Calculated properties

[r²SCAN] AlIn2As3 (Cmc21): K0 = 63 GPa
[r²SCAN] Au7Ag3 (C2/m): volume per atom = 17 Å3/atom
[PET-OMat-S (machine-learned potential)] Ni3AuZn2 (P4/mmm, no. 123): minimum optical phonon frequency ω_min at the Γ point (imaginary modes negative) = 93.77 cm⁻¹
[r²SCAN] Ag2CdGeTe4 (I-4, no. 82), neutral Ge antisite on the Cd site (GeCd), vs. pure elements, 32 atoms/cell: formation energy = 1.8 eV
[PBEsol] Co7CuAg2 (Amm2): N(E) within ~0.4 eV of EF = 0.955 states/eV per atom, spin polarisation in the vicinity of the Fermi level = -60.57 %, maximum site-projected spin moment = 1.641 μ_B, alloy formation enthalpy from the Amm2 parent compounds Co7Ag3 and Co7Cu3 = -13.84 meV/atom
[PET-OMat-S (machine-learned potential)] Ta3NbP4 (Imm2, no. 44): minimum optical phonon frequency ω_min at the Γ point (imaginary modes negative) = 135.1 cm⁻¹
[HSE06@PBE] ZrS3 (P21/m): calculated minimum vertical band gap = 2.192 eV; vs expt.: smallest direct gap = 2.57 eV (ZrSe3 type, single crystal, E perpendicular to b, optical absorption)
[rev-vdW-DF2] LaZrPd2Sb2 (P-3m1, no. 164), (11-20) surface plane, 9.1 Å thick layer (remark: doubtful: it includes the strain energy of another functional's geometry): γ_surf = 1.2 J/m²
[BEEF-vdW] LaCoNiP2 (I-4m2, no. 119): net magnetization = 0.3 μB per atom
[r²SCAN] Hf2ZrRhAu2Al3 (Amm2), Sc substituting for Zr, 1 in 4: N(E) within ~0.4 eV of EF = 0.498 states/eV per atom
[HSE03] NiF3, (11-20)-oriented film, thickness ≈ 10 Å, H substituted for the outermost F: E_vac − E_VBM = 7.9 eV
[r2SCAN+rVV10] Ir3Pt (R-3m), (11-20) surface, 4.1 Å film: WF = 5.0 eV